intermetallic PtPd2Cd (space group P4/mmm, #123) (in the unit cell of PtPd2In) was studied in DFT-r2SCAN, where its average distance from each atom to its closest neighbor equals 2.825 Å and its mean bond length between the Cd site and its 12 nearest neighbours equals 2.835 Å.
Within OFR2, cadmium boride (Cd2B) (space group P-3m1, #164) (in the unit cell of Mg2B) is found to have a computed energy gap of 0.00 eV.
scandium magnesium aluminum oxide (ScMg3AlO6) (space group R3m, #160) was studied in GAM (remark: doubtful: it includes the strain energy of another functional's geometry), where its formation energy equals -2.48 eV/atom.
Within DFT-HSE06, LaNiC2 (space group Amm2) is found to have a computed energy gap of 0.00 eV. In experiments on LaNiC2 (Amm2), the band gap is 0 eV (CeNiC2 type, a metal, no gap).